First-principles data

vdW-DF-cx gives NiCuZnAl (space group P4mm) a density of electronic states g(E) within roughly 0.2 eV on either side of the Fermi level of 0.337 states/eV per atom and an average electron speed at the Fermi level of 8.137 10⁵ m/s.